1. PtTeS$_4$ (P-1, no. 2): r²SCAN+rVV10 a 3.647 angstrom, lattice constant b 6.061 angstrom, lattice parameter c 6.327 angstrom, ρ 5.723 g cm⁻³, average nearest-neighbour interatomic distance 2.452 angstrom, mean interatomic distance between sulfur and its 3 nearest neighbouring atoms 2.539 angstrom